Compound  Symmetry  Case  Theory  Remark  Result
orthorhombic Ca<sub>2</sub>PtO<sub>4</sub>  Pbam, #55  neutral Pt<sub>Ca</sub> center, 28-atom supercell  HSE06  -  avg. 1NN radial relaxation around the defect (+ outward, − inward) 0.001 Å; maximum change in position of a host atom 0.310 Å
hexagonal HfTiPd<sub>4</sub>Al<sub>2</sub>  P-6m2, #187  Ge<sub>Al</sub> center, 1/8 substitution  OFR2  doubtful: it includes the strain energy of another functional's geometry  substitutional energy 0.43 eV
cubic V<sub>6</sub>PtGa  Pm-3, #200  neutral v<sub>V</sub> center, 32-atom supercell  r2SCAN  -  DOS within ~0.4 eV of E<sub>F</sub> 1.077 states/eV per atom
Sr5AgO6  C2/m  neutral O vacancy (site 1 of 2), 36-atom cell  r2SCAN  -  avg. 1NN radial relaxation around the defect (+ outward, − inward) 0.163 Å; maximum change in position of a host atom 0.212 Å
monoclinic TaNb<sub>6</sub>Mo<sub>2</sub> (100)  C2/m, #12  4.9 Å slab  HSE06  -  theoretical VBM–CBM gap 0.00 eV
rhombohedral Bi<sub>3</sub>Te<sub>4</sub>  R-3m, #166  atomically thin sheet, thickness of 2 layers  rVV10  doubtful  DOS within ~0.2 eV of E<sub>F</sub> 0.437 states/eV per atom
trigonal Nb<sub>3</sub>TeCl<sub>7</sub>  P-3m1, #164  -  r2SCAN+rVV10  -  effective mass of electrons 4.53 m_0
Sc4PTeS2  Imma  -  PBEsol  -  formation energy per atom -1.58 eV atom⁻¹
tetragonal LaRuIrGa<sub>2</sub> (100)  I-4m2, #119  4.4 Å slab  PBEsol  -  surface energy γ 1.60 J/m²
tetragonal CaFeNiSi<sub>2</sub>  I-4m2, #119  Mo<sub>Fe</sub> center, 1/5 substitution  r2SCAN  -  lattice parameter a 3.923 Å; lattice constant c 9.975 Å; mean dopant–neighbour distance over the 4 closest atoms 2.414 Å; lattice volume change on a per-atom basis 2.567 %
TbPd2Sn  -  thin (110)-oriented layer, ~10 Å thick, outermost Sn replaced by Pb  PBEsol  -  DOS within ~0.2 eV of E<sub>F</sub> 2.386 states/eV per atom; spin polarization near E<sub>F</sub> -71.96 %; largest on-site spin moment 5.879 Bohr magnetons
orthorhombic CdZnHg<sub>2</sub>STe<sub>3</sub>  Amm2, #38  -  PBEsol  -  incompressibility 48 GPa
cubic LiCaCoH<sub>6</sub> (110)  F-43m, #216  9.4 Å slab  HSE06  -  EA 2.20 eV
trigonal SnGe<sub>2</sub>Te<sub>3</sub>  P3m1, #156  atomically thin sheet, thickness of 2 layers  HSE06  -  theoretical VBM–CBM gap 0.00 eV
monoclinic MgGeP<sub>2</sub>O<sub>8</sub>  C2/m, #12  neutral V<sub>Ge</sub> center, 48-atom supercell  r2SCAN  -  avg. 1NN radial relaxation around the defect (+ outward, − inward) 0.219 Å; maximum change in position of a host atom 0.304 Å
hexagonal ordered Ta<sub>0.5</sub>Nb<sub>0.5</sub>Pd<sub>3</sub>  P-6m2, #187  -  r2SCAN  -  formation energy per atom -0.43 eV atom⁻¹